Formula	System	Theory	Remark	Quadrupole coupling C_Q of ¹⁷O [MHz]	Field-gradient asymmetry η
amorphous InGaZnO4 cooled from the melt at 270 K/ps	O atom (bonded to 2 In and 2 Zn; 2.97 Å from the defect) at an O vacancy holding two H (charge 0; as two H on metals; the missing O was bonded to 2 In and 1 Ga; nearest metals Ga at 1.8 Å, In at 2.3 Å, Zn at 2.8 Å, In at 2.9 Å and Zn at 3.5 Å)	r2SCAN meta-GGA	such values missed their lab check; a learned potential made the glass; includes a lasting rearrangement of the glass	-1.91	0.63
a-InGaZnO (In:Ga:Zn = 4:2:3)	O atom (bonded to 2 In and 2 Zn at 2.06 to 2.20 Å), defect-free, quenched sample 3	r2SCAN meta-GGA	such values missed their lab check; a learned potential made the glass	2.25	0.80